DFT results

With harmonic transition-state theory on rev-vdW-DF2, we obtain for the reaction MoF6* + Si* → MoF5* + SiF* on Mo/Si-terminated tetragonal MoSi2(110) (remark: this method missed its lab check on barriers; a lower path, on which other bonds change too, may exist; the barrier may be too low, as DFT didn't follow the whole path) a 200 °C forward rate constant per site at unit coverages, log10(k/s⁻¹) of 5.3, a 300 °C forward rate constant per site at unit coverages, log10(k/s⁻¹) of 6.7, a 400 °C forward rate constant per site at unit coverages, log10(k/s⁻¹) of 7.7 and a log10 kb (s⁻¹ per site, unit coverages) at 300 °C of -9.5.

Calculations on the elementary step CH2NH* → CH2N* + H* on the Al/Cu-terminated η2-CuAl(001) surface, with cell axes ordered b < c < a with harmonic transition-state theory on r2SCAN+rVV10//rev-vdW-DF2 (remark: the same calculation in rev-vdW-DF2 missed its lab check on barriers) yield a log10(kf/s⁻¹) at 200 °C of -4.7, a log10(kf/s⁻¹) at 300 °C of -1.2, a log10(kf/s⁻¹) at 400 °C of 1.2, a log10 kb (s⁻¹ per site, unit coverages) at 300 °C of 2.2 and a common logarithm of the reaction probability per molecule striking the surface from the gas at 300 °C of -0.5.

Calculations on the decomposition of the HF adsorbate to F and H adatoms on mixed Co/Si-terminated CoSi2(110) with harmonic transition-state theory on rev-vdW-DF2 (remark: this method missed its lab check on barriers) yield a log10(kf/s⁻¹) at 200 °C of 8.8, a log10(kf/s⁻¹) at 300 °C of 9.2, a log10(kf/s⁻¹) at 400 °C of 9.5, a log10 kb (s⁻¹ per site, unit coverages) at 300 °C of -0.3 and a common logarithm of the reaction probability per molecule striking the surface from the gas at 300 °C of -2.8.

With harmonic transition-state theory on RPBE//rev-vdW-DF2, we obtain for N2O* → N2* + O* on Rh(111) already carrying 6.0 × 10¹⁴ Cl adatoms/cm² (A = 1.01 nm²) a log10(kf/s⁻¹) at 200 °C of 2.9, a log10(kf/s⁻¹) at 300 °C of 4.5, a log10(kf/s⁻¹) at 400 °C of 5.6, a log10 kb (s⁻¹ per site, unit coverages) at 300 °C of -10.3 and a log10(sr) at 300 °C, with sr the reactive sticking coefficient without blocking by the layer of -11.6.

Calculations on CH3C(CH2)NCH(ads) → CH2C(CH2)NCH(ads) + H(ads) on NiSi(010) (Ni/Si termination, b < a < c) with harmonic transition-state theory on rev-vdW-DF2 (remark: this method missed its lab check on barriers) yield a log10(kf/s⁻¹) at 200 °C of 4.0, a log10(kf/s⁻¹) at 300 °C of 5.5, a log10(kf/s⁻¹) at 400 °C of 6.6 and a log10 kb (s⁻¹ per site, unit coverages) at 300 °C of 5.8.

Calculations on the reaction Al(N(CH3)2)3* → Al(N(CH3)2)2* + N(CH3)2* on Al/Ni-terminated NiAl(110) precovered with 2.4 Me-amd per nm² (1.64 nm² cell, Me-amd: N,N'-dimethylacetamidinate) with harmonic transition-state theory on optB88-vdW//rev-vdW-DF2 (remark: the same calculation in rev-vdW-DF2 missed its lab check on clean surfaces' barriers; the saddle has no imaginary mode on a rigid slab; may be too fast, as any rise to the separated fragments isn't counted) yield a log10(kf/s⁻¹) at 200 °C of 2.3, a log10(kf/s⁻¹) at 300 °C of 4.2 and a log10(kf/s⁻¹) at 400 °C of 5.5.

Calculations on the surface reaction Ir(CH2CHCH2)(ads) + O(ads) → Ir(ads) + CH2CH(CH2)O(ads) on Ir(100) with harmonic transition-state theory on optB88-vdW//rev-vdW-DF2 (remark: the same calculation in rev-vdW-DF2 missed its lab check on barriers; the saddle is only one stage's, and another may be higher; DFT didn't follow the whole path; an earlier saddle may be higher) yield a 200 °C forward rate constant per site at unit coverages, log10(k/s⁻¹) of -0.7, a 300 °C forward rate constant per site at unit coverages, log10(k/s⁻¹) of 1.6, a 400 °C forward rate constant per site at unit coverages, log10(k/s⁻¹) of 3.3 and a log10 kb (s⁻¹ per site, unit coverages) at 300 °C of 5.0.

With harmonic transition-state theory on optB88-vdW//rev-vdW-DF2, we obtain for MoO2I2* + Si* → MoO2I* + SiI* over Mo(321) at an Si precoverage of 5.4 per nm² (A = 1.11 nm²) (remark: the same calculation in rev-vdW-DF2 missed its lab check on clean surfaces' barriers; it may split as it lands; may be too fast, as any rise to the separated fragments isn't counted) a 200 °C forward rate constant per site at unit coverages, log10(k/s⁻¹) of 4.7, a 300 °C forward rate constant per site at unit coverages, log10(k/s⁻¹) of 6.0 and a 400 °C forward rate constant per site at unit coverages, log10(k/s⁻¹) of 7.0.

With harmonic transition-state theory on optB88-vdW//rev-vdW-DF2, we obtain for the reaction Ru(EtCp)* → Ru* + (EtCp)* on Al/Ru-terminated RuAl(110) (remark: the same calculation in rev-vdW-DF2 missed its lab check on barriers; DFT didn't follow the whole path) a log10(kf/s⁻¹) at 200 °C of -7.0, a log10(kf/s⁻¹) at 300 °C of -3.4, a log10(kf/s⁻¹) at 400 °C of -0.9 and a log10 kb (s⁻¹ per site, unit coverages) at 300 °C of 6.2.

Calculations on the reaction Al(CH3CH(CH2)CH3)2* + ZrCpCl3* → Al(CH3CH(CH2)CH3)2Cl* + ZrCpCl2* on Al-terminated D023-ZrAl3(110) with harmonic transition-state theory on optB88-vdW//rev-vdW-DF2 (remark: the same calculation in rev-vdW-DF2 missed its lab check on barriers; only an estimate, as no saddle converged) yield a 200 °C forward rate constant per site at unit coverages, log10(k/s⁻¹) of 9.4, a 300 °C forward rate constant per site at unit coverages, log10(k/s⁻¹) of 9.9, a 400 °C forward rate constant per site at unit coverages, log10(k/s⁻¹) of 10.3 and a log10 kb (s⁻¹ per site, unit coverages) at 300 °C of 7.0.

Calculations on SiH2Cl2* dissociation into SiHCl2* and H* on the Si-terminated (112) surface of tetragonal WSi2 with 8.0 preadsorbed Cl atoms per nm² (A = 1.24 nm²) with harmonic transition-state theory on r2SCAN+rVV10//rev-vdW-DF2 (remark: the same calculation in rev-vdW-DF2 missed its lab check on clean surfaces' barriers; the surface itself rearranges; the layer rearranges into a lower form than its reference; the layer has a lower arrangement that the search missed; counts from the reactant's rearranged layer; the top may be too high, as its layer is in a higher form than the reactant's; may include a further rebuilding of the surface) yield a log10(kf/s⁻¹) at 200 °C of -12.6, a log10(kf/s⁻¹) at 300 °C of -8.3 and a log10(kf/s⁻¹) at 400 °C of -5.3.

Calculations on the reaction CH3CH2OH* → CH3CHOH* + H* on Ru(0001) precovered with 1.3 dmbd per nm² (1.59 nm² cell, dmbd: 2,3-dimethylbutadiene) with harmonic transition-state theory on optB88-vdW//rev-vdW-DF2 (remark: the same calculation in rev-vdW-DF2 missed its lab check on clean surfaces' barriers) yield a log10(kf/s⁻¹) at 200 °C of 4.9, a log10(kf/s⁻¹) at 300 °C of 6.3, a log10(kf/s⁻¹) at 400 °C of 7.2 and a log10 kb (s⁻¹ per site, unit coverages) at 300 °C of 5.9.

With harmonic transition-state theory on RPBE//rev-vdW-DF2, we obtain for H loss from SiH2Cl2* to give SiHCl2* and H* on the Si-terminated (10-12) facet of TaSi2 already carrying 7.9 Br adatoms per nm² (A = 1.53 nm²) (remark: the surface itself rearranges; an adsorbed state may be short-lived; it may split as it lands; the layer has a lower arrangement that the search missed; the layer rearranges into a higher form than its reference, and a lower one may exist; may include a further rebuilding of the surface; the barrier may be far too high, as the top wasn't joined to the reactant; no saddle, as the path falls straight to the products; the reactant is unbound in this method, so this means little) a log10(kf/s⁻¹) at 200 °C of -17.6, a log10(kf/s⁻¹) at 300 °C of -12.8 and a log10(kf/s⁻¹) at 400 °C of -9.4.

With harmonic transition-state theory on rev-vdW-DF2, we obtain for the reaction SiH3CH3* → SiH2CH3* + H* on Si-terminated IrSi(011) (axes b < a < c) precovered with 2.5 CH2CHCH2 per nm² (A = 1.57 nm²) (remark: this method missed its lab check on clean surfaces' barriers) a log10(kf/s⁻¹) at 200 °C of 9.1, a log10(kf/s⁻¹) at 300 °C of 9.4, a log10(kf/s⁻¹) at 400 °C of 9.7 and a log10 kb (s⁻¹ per site, unit coverages) at 300 °C of -6.1.

Calculations on adsorbed Al(CH3)Cl2 splitting into adsorbed AlCl2 and CH3 on θ-CuAl2(101) (Al/Cu-terminated) with harmonic transition-state theory on rev-vdW-DF2 (remark: this method missed its lab check on barriers) yield a log10(kf/s⁻¹) at 200 °C of 6.6, a log10(kf/s⁻¹) at 300 °C of 7.6, a log10(kf/s⁻¹) at 400 °C of 8.3, a log10 kb (s⁻¹ per site, unit coverages) at 300 °C of 9.0 and a common logarithm of the reaction probability per molecule striking the surface from the gas at 300 °C of 0.0.

With harmonic transition-state theory on rev-vdW-DF2, we obtain for the surface reaction SiI3CH3(a) → CH3(a) + SiI3(a) on ZrSi2(021) terminated by Si (cell with c < a < b) (remark: this method missed its lab check on barriers; the path may rise further; only an estimate, as no saddle converged; further bonds break past the saddle) a log10(kf/s⁻¹) at 200 °C of 11.3, a log10(kf/s⁻¹) at 300 °C of 11.5, a log10(kf/s⁻¹) at 400 °C of 11.7, a log10 kb (s⁻¹ per site, unit coverages) at 300 °C of 1.2 and a common logarithm of the reaction probability per molecule striking the surface from the gas at 300 °C of 0.0.